DFT results

1. Pb3O4 (Pbam), +1% biaxial strain in the (001) plane: HSE06 longest Pb–neighbour distance in the first coordination sphere 3.251 Å, strain perpendicular to the (001) plane -0.271 %